{"formula": "Cd2Si2As3P", "sg": "#5", "xc": "the study of doping limits (r²SCAN+rVV10, against HSE06's band edges)", "n-type doping limit below the conduction-band bottom [eV]": 0.18, "p-type doping limit above the valence-band top [eV]": -0.26, "higher doping limit [eV]": 0.18}
{"formula": "chalcopyrite AgAlS2", "xc": "the study of doping limits (r²SCAN, against HSE06's band edges)", "n-type doping limit below the conduction-band bottom [eV]": 1.139, "p-type doping limit above the valence-band top [eV]": -0.04}
{"formula": "SnGeO4", "sg": "P21/c", "xc": "the study of doping limits (r²SCAN, against HSE06's band edges)", "n-type doping limit below the conduction-band bottom [eV]": -1.67}
{"formula": "beta-As2Te3", "xc": "the study of doping limits (r²SCAN+rVV10, against HSE06's band edges)", "n-type doping limit below the conduction-band bottom [eV]": 0.282, "p-type doping limit above the valence-band top [eV]": -0.14}